1. A15 Nb3Sn: hybrid DFT (HSE06) calculated electronic band gap 0.00 eV [experiment: band gap = 0 eV (A15, a metal, no gap)]
2. Cs2Au2Se3S [Amm2]: HLE17 (remark: doubtful) hole effective mass (harmonic mean over directions) 1.530 m_e
3. Ga4PAsSb2 [Pmm2]: DFT-LDA formation energy -0.22 eV per atom
4. NaH2I [P21/m]: SCAN+rVV10 V/N 23.2 Å³/atom
5. ZnBiBr [Cmcm]: HSE06+D3(BJ) V/N 29.9 Å³/atom
6. RbBiO2 [C2/c]: DFT-LDA V/N 19.5 Å³/atom
7. WCrN [P4/nmm]: MACE-MPA-0 (machine-learned potential) V/N 10.9 Å³/atom
8. Ba2CdSeO6 [Fm-3m]: MS2 V/N 13.7 Å³/atom